Simulation summary

HfNbMo6 in P4/mmm by DFT (r2SCAN) => phonon contribution to the basal-plane electrical resistivity at room temperature 6.612 μΩ-cm, ρc (phonon-limited, 300 K) 6.403 μΩ-cm, electron-phonon coupling parameter 0.321, electronic mean free path at room temperature 12.48 nm
B₂AlP₂As in I4̄m2 by DFT (PBEsol) => C13 74.32 GPa, C33 247.8 GPa, C44 99.28 GPa, Poisson's ratio (Voigt–Reuss–Hill average) 0.211, theoretical Vickers hardness (Hv, empirical model) 13.35 GPa, longitudinal sound velocity vl (polycrystalline) 8.397 km/s
Sr₂TeBr₂ in R3̄m by r2SCAN+D3(BJ) => formation energy from the elements -2.36 eV per atom
TaAg₂Cu₃ in P4mm, P = 8 GPa by DFT (LDA) => calculated band gap 0.00 eV